First-principles data

Within DFT-r2SCAN, La8Ga2Sb (C2/m) is found to have a heat of formation of -0.49 eV per atom.
Within DFT-r2SCAN, HfIrPtCu (Pmmm) is found to have an unscreened free-carrier plasma energy ħω_p of 3.28 eV, a minimum unscreened plasma energy over polarizations of 3.07 eV, a ħω of the lowest plasmon of 14.25 eV, a solar energy absorption of an opaque layer of 44 %, a light transmittance τv of a 10 nm layer of 12 % and a hyperbolic bandwidth of 0.00 eV.
Ti2TaZn (P4/mmm) was studied in DFT-r2SCAN, where its average volume per atom equals 16.7 A^3/atom.
Within DFT-r2SCAN, CaCuCrS3 (P2_1/m) is found to have a shear modulus G of 38.6 GPa, a modulus of elasticity of 98.0 GPa, a Poisson's ratio σ of 0.27, a density of 3.89 g/cm3, an inverse volume compressibility of 68.5 GPa and a universal anisotropy index A^U of 0.99.
Co2ClF3 (C2/m) was studied in r2SCAN+U+rVV10, where its magnetic moment equals 0.00 μB per atom.
Hg4TeSeS2 (I-42m) was studied in r2SCAN+rVV10, where its electronic DOS at the Fermi energy equals 0.006 per eV per atom.
Within DFT-HSE06, Mg2SiS4 (I-42m) is found to have a computed Eg of 4.77 eV.
Within r2SCAN+rVV10, C6H5N3O2 (P2_12_12_1) is found to have a density of states effective mass for electrons of 5.7 m_e, a NC (300 K) of 3.4e+20 cm^-3, an energy difference between the first and second conduction bands of 0.00 eV, a hole eff. mass of 12 m_e, a valence band DOS mass of 10 m_e and a NV (300 K) of 8.4e+20 cm^-3.
Pb6SeS5 (C2/m) was studied in r2SCAN+rVV10 shifted to the HSE06 gap, where its computed energy difference ΔE (absorption onset minus band gap) equals 0.15 eV, its absorption threshold for vertical transitions at α = 10 μm⁻¹ equals 1.93 eV, its optical absorption coefficient for vertical transitions at a wavelength of 589 nm equals 14 per μm and its limiting efficiency of a 0.5-micrometre-thick solar cell based on the direct absorption spectrum equals 22.8 %.
Within DFT-r2SCAN, Sr3Pd2Ga9 (Immm) is found to have a Sr-4d N(EF) per eV per Sr atom of 0.36, a Pd-4d N(EF) per eV per Pd atom of 0.25, a Ga-4s N(EF) per eV per Ga atom of 0.037 and a Ga-4p N(EF) per eV per Ga atom of 0.31.
Bi6O5F8 (P1) was studied in DFT-r2SCAN, where its density of states effective mass for electrons equals 0.77 m_e, its NC (300 K) equals 1.7e+19 cm^-3, its energy difference between the first and second conduction bands equals 0.69 eV, its hole eff. mass equals 14 m_e, its valence band DOS mass equals 12 m_e and its NV (300 K) equals 9.9e+20 cm^-3.
Within DFT-r2SCAN, HfTi2Pd4As4 (Pm) is found to have an electronic DOS at the Fermi energy of 0.16 per eV per atom.
Tl2TaBr2Cl4 (C2/m) was studied in r2SCAN+rVV10 shifted to the HSE06 gap, where its n (λ = 589 nm, E at 12° to a) equals 2.04, its refractive index (589 nm, 23° from c) equals 2.13 and its refractive index along the b axis at 589 nm equals 2.13.
Within r2SCAN+rVV10, Cu2WSe4 (I-42m) is found to have an effective mass of conduction electrons within the a–b plane of 1.4 m_e and an effective electron mass in the c direction of 3.2 m_e.
Within DFT-r2SCAN, Fe4RhIr3 (Pmmm) is found to have a number of electrons in occupied 3d states per Fe atom of 6.4, a mean energy of the filled iron 3d states measured from the Fermi level of -4.19 eV, a number of electrons in occupied 4d states per Rh atom of 8.4, a mean energy of the filled rhodium 4d states measured from the Fermi level of -3.30 eV, a number of electrons in occupied 5d states per Ir atom of 8.1 and a mean energy of the filled iridium 5d states measured from the Fermi level of -3.76 eV.
Within DFT-r2SCAN, BaLaCuCmO5 (Cmmm) is found to have a computed Eg of 1.26 eV.
SrAg4Al4 (I4/m) was studied in DFT-r2SCAN, where its heat of formation equals -0.19 eV per atom.
Within DFT-r2SCAN, Rb3OsO5 (Cmcm) is found to have a minimum Os–O interatomic distance of 1.78 angstrom and a minimum Rb–O interatomic distance of 2.76 angstrom.
Within DFT-r2SCAN, Nb2W3Mo4 (P-3m1) is found to have a computed fundamental gap including spin–orbit effects of 0.00 eV.
Within DFT-r2SCAN, the 193Ir Mössbauer spectrum of BaIr2GaB (I4mm) is found to have an isomer shift at Ir nuclei with respect to a metallic Ir absorber of 0.17 mm/s.
Within DFT-r2SCAN, Ag2Zn3Al4 (P3m1) is found to have a real dielectric function ε1(633 nm) of -49 and an imaginary permittivity ε″ at 633 nm of 20.
LiLuSe2 (R-3m) was studied in DFT-r2SCAN, where its number of electrons in occupied 5d states per Lu atom equals 1.9, its number of electrons in occupied 4f states per Lu atom equals 14, its normalized first moment of the occupied Lu 4f projected density of states about the VBM equals -4.28 eV, its number of electrons in occupied 4p states per Se atom equals 4.9 and its normalized first moment of the occupied Se 4p projected density of states about the VBM equals -2.03 eV.
TiMoFe4 (F-43m) was studied in DFT-r2SCAN, where its unscreened free-carrier plasma energy ħω_p equals 3.29 eV, its ħω of the lowest plasmon equals 9.66 eV, its solar energy absorption of an opaque layer equals 38 %, its light transmittance τv of a 10 nm layer equals 15 % and its mean ε2 over 800–2500 nm (interband only, no Drude term) equals 52.
Ca3Ag4Al4 (I-43m) was studied in DFT-r2SCAN, where its spectral reflectance R(λ) at 450 nm equals 58 %, its spectral reflectance R(λ) at 550 nm equals 64 %, its spectral reflectance R(λ) at 633 nm equals 62 % and its spectral reflectance R(λ) at 650 nm equals 62 %.